Simulation summary

ZnLiRbS2 (space group I-4m2) was studied in r²SCAN, where its total magnetic moment per atom equals 0.00 Bohr magnetons per atom.

BiBaBr (space group P4/nmm) was studied in r²SCAN, where its cell volume per atom equals 35.8 Å³ per atom.

ZrCuNaSe3 (space group Cmcm) was studied in a calculation of effective masses (r2SCAN on HSE06's structure, without spin-orbit coupling), where its effective hole mass mh* along the direction of smallest mass equals 0.20 m_0, its maximum eigenvalue of the hole effective-mass tensor equals 40.74 m_0, its splitting between the top two valence bands at the VBM equals 0.25 eV, its closest approach in energy of the next band to the lowest conduction band in the vicinity of the CBM equals 0.00 eV, its smallest energy separation to the next band among states near the valence band maximum equals 0.19 eV and its energy separation between the CBM and the opposite-spin conduction band edge equals 0.00 eV.

AgKTe (space group P6_3/mmc) was studied in r2SCAN+rVV10, where its total magnetic moment per atom equals 0.00 Bohr magnetons per atom.

Li4Ge5O12 (space group C2/c) was studied in r²SCAN, where its splitting between the top two valence bands at the VBM equals 0.03 eV, its closest approach in energy of the next band to the lowest conduction band in the vicinity of the CBM equals 1.09 eV, its smallest energy separation to the next band among states near the valence band maximum equals 0.00 eV, its energy separation between the CBM and the opposite-spin conduction band edge equals 0.00 eV and its depth of the highest opposite-spin valence state below the valence band maximum equals 0.00 eV.

Ti2Cu (space group I4/mcm) was studied in r²SCAN, where its density ρ equals 5.68 g/cm^3, its E_hull (compound itself excluded from the hull) equals 104 meV atom⁻¹, its atomization energy per atom equals 4.43 eV atom⁻¹ and its density of states at the Fermi level equals 0.95 per eV per atom.

Within anisotropic Eliashberg theory in PBEsol, Ag3O (space group P-31m) is found to have a superconducting transition temperature from anisotropic Eliashberg theory of 0.0 K.

Within r²SCAN, spinel silicon nitride is found to have a total magnetic moment per atom of 0.00 Bohr magnetons per atom.

HfCdF6 (space group R-3) was studied in r²SCAN, where its enthalpy of formation equals -3.46 eV atom⁻¹.

Within r²SCAN, SnPtYLi (space group F-43m) is found to have an enthalpy of formation of -0.99 eV atom⁻¹.

Within r²SCAN, ordered NaCaI1.5Br1.5 (space group R32) is found to have a density ρ of 3.41 g/cm^3 and an atomization energy per atom of 3.25 eV atom⁻¹.

Within r²SCAN, Th2ReTc3 (space group P63/mmc) is found to have an enthalpy of formation of -0.10 eV atom⁻¹.

LaCo2B2 (space group I4/mmm) was studied in phonons alone in r2SCAN, at 300 K, where its electron λ_mfp (300 K, r2SCAN) equals 7.0 nm.

Within r²SCAN, Dy2Sc3S6 (space group P-31c) is found to have a density ρ of 4.62 g/cm^3, an E_hull (compound itself excluded from the hull) of 84 meV atom⁻¹ and a density of states at the Fermi level of 0.34 per eV per atom.

LiHgO (space group C2/m) was studied in rev-vdW-DF2, where its enthalpy of formation equals -1.08 eV atom⁻¹.

Within HSE06, KCa4B3O9 (space group Ama2) is found to have a computed smallest direct gap of 6.51 eV.